At the hybrid DFT (HSE06) level, KHfTe2 (R3m) shows a volume of 31.0 Å³ per atom.
According to mBEEF, SnYCsCl₆ (P312, trigonal) (under biaxial strain of -2.25% in the (0001) plane) has a volume of 37.3 Å³ per atom.
At the DFT (r2SCAN) level, FeCo4Mn (P3m1) shows a net moment of 2.25 μB per atom.
At the DFT (r2SCAN) level, rutile (TiO₂) (+5.4% [110]/[001] shear strain) (remark: doubtful: two programs disagree under PBEsol) shows a lowest optical phonon at the zone centre (negative if imaginary) of -101.3 cm⁻¹.
According to PET-OMat-S (machine-learned potential), CoMnYGe₂ (F222, orthorhombic) has a volume of 16.6 Å³ per atom.
At the DFT (r2SCAN) level, AlAg₃ (Cmmm, orthorhombic) (lattice parameters set to Zn₃Al values) shows a density of states within about 0.2 eV of the Fermi level of 0.241 states/eV per atom, a Drude plasma energy (mean over directions) of 8.121 eV and a resistivity times mean free path, ρλ (mean over directions) of 9.505 10⁻¹⁶ Ω m².
According to DFT (r2SCAN), KRb₃I₈ (Cm, monoclinic) (remark: doubtful) has a mean electron mass of 0.50 electron masses.
As measured, unstrained GaMnGe (Cu2Sb type, P4/nmm) has an ordered moment of 1.66 μB (for Mn, M(I) site). At the LDA+SOC level, GaMnGe (P4/nmm, tetragonal) (under uniaxial strain of -2.4% in the [100] direction, other dimensions fixed) shows a density of states within about 0.2 eV of the Fermi level of 0.741 states/eV per atom, a largest spin moment on one atom of 1.970 μB and a largest orbital moment on one atom, in size of 0.028 μB.
According to MACE-MPA-0 (machine-learned potential), Gd₅AsSb₄ (I4/mmm, tetragonal) has a bulk modulus of 58 GPa.
At the PET-MAD-S 1.6+D3(BJ) (machine-learned potential) level, YHBr₂ (P6₃/mmc, hexagonal) shows a shear modulus (Hill average) of 19.22 GPa, a Young's modulus (Hill average) of 47.15 GPa, an elastic constant C11 of 108.4 GPa, an elastic constant C12 of 24.16 GPa, an elastic constant C13 of 5.33 GPa and an elastic constant C33 of 29.04 GPa.
At the hybrid DFT (HSE06) level, Cd₂Cs₂F₄BrCl (I4mm, tetragonal) shows a theoretical smallest direct gap of 4.497 eV.
According to rVV10, InSeI (C2/m, monoclinic) (remark: doubtful: it relaxed to a cell whose proportions differ from the given one's by over 8%; without LO-TO splitting) has a top optical phonon of 205 cm⁻¹.
According to DFT (r2SCAN), IrLiSe₂ (R3̄m, rhombohedral) (under biaxial strain of -1.5% in the (112̄0) plane) (remark: doubtful) has a static permittivity of 31.9.
According to PET-MAD-S 1.6 (machine-learned potential), AuLiZr₂ (P4/mmm, tetragonal) (remark: doubtful: it relaxed to a cell whose proportions differ from the given one's by over 8%) has a volume of 18.9 Å³ per atom.
According to PET-MAD-S 1.6 (machine-learned potential), Au₂CdPd (F222, orthorhombic) has a volume of 17.4 Å³ per atom.
According to r2SCAN+D3(BJ), AlBi₃S₆ (R3m, rhombohedral) (remark: without LO-TO splitting) has a top optical phonon of 353 cm⁻¹.
According to DFT (PBEsol), Au2Sc2SeS3 (Cm) has a mean electron mass of 0.90 electron masses.
According to PET-OMat-S (machine-learned potential), Zn₃Ti₂Hf (P3̄m1, trigonal) has an elastic constant C44 of 42.45 GPa, a Poisson's ratio (Hill average) of 0.311, a longitudinal speed of sound in a polycrystal of 4.749 km/s, a transverse speed of sound in a polycrystal of 2.488 km/s and an elastic Debye temperature of 325.9 K.
According to LAK, Mg₂SiGeSe₆ (R3, rhombohedral) has a mean electron mass of 0.39 electron masses.
At the DFT (r2SCAN) level, CaSr₂BaSe₄ (Cmmm, orthorhombic) shows a longest distance from Sr to its first shell of neighbours of 3.146 Å.
According to GLLB-SC, Sn₂SiC₃ (Imm2, orthorhombic) has a theoretical band gap of 2.23 eV.
At the WC level, PtSb₂ (Fm3̄m, cubic) (remark: doubtful) shows a mean Fermi velocity of 7.254 10⁵ m/s.
According to hybrid DFT (HSE06), CaSeO₄ (I4̄, tetragonal) has a volume of 26.6 Å³ per atom.
According to hybrid DFT (HSE06), CdGaCsBr₆ (P312, trigonal) (lattice parameters set to CsScCdBr₆ values) has a mean distance to the nearest neighbour of 2.722 Å and a mean distance from the Ga site to its 6 nearest neighbours of 2.568 Å.
At the DFT (PBEsol) level, SrCaZn2Te2O10 (C2) shows a mean electronic relative permittivity of 4.029 and a long-wavelength refractive index (mean over directions) of 2.007.
At the GAM level, NaGeCl3 (R3c) shows a hole mass (harmonic mean over directions) of 1.187 m_e, a shear modulus (Hill average) of 3.99 GPa, a Young's modulus (Hill average) of 10.43 GPa, an elastic constant C11 of 15.07 GPa and an elastic constant C12 of 8.06 GPa.
At the DFT (r2SCAN) level, Zr₂CdN (R3m, rhombohedral) shows a density of 7.307 g/cm³, a mean distance to the nearest neighbour of 2.478 Å, a lattice constant a of 3.296 Å, a lattice constant c of 22.38 Å and a mean distance from the Cd site to its 12 nearest neighbours of 3.223 Å.
According to DFT (PBEsol), LiCsS (P4/nmm, tetragonal) has a shear modulus (Hill average) of 15.20 GPa, a Young's modulus (Hill average) of 37.18 GPa, an elastic constant C11 of 47.42 GPa, an elastic constant C12 of 11.77 GPa and an elastic constant C13 of 15.82 GPa.
At the DFT (r2SCAN) level, CoRbF₆ (R3̄m, rhombohedral) (remark: without LO-TO splitting) shows a top optical phonon of 676 cm⁻¹.
At the DFT-LDA level, SnGe₄C (P3m1, trigonal) shows a density of states within about 0.2 eV of the Fermi level of 0.214 states/eV per atom, a shear modulus (Hill average) of 40.87 GPa, a Young's modulus (Hill average) of 104.3 GPa, an elastic constant C11 of 119.9 GPa, an elastic constant C12 of 56.43 GPa and an elastic constant C13 of 42.66 GPa.
According to r2SCAN+SOC, HfRhCuAl (F-43m) has a density of states within about 0.2 eV of the Fermi level of 0.551 states/eV per atom and a mean Fermi velocity of 4.379 10⁵ m/s.
According to DFT (r2SCAN), TaRh2B4 (Immm) (-1.5% uniaxial strain along [001]) has a volume of 9.4 Å³ per atom.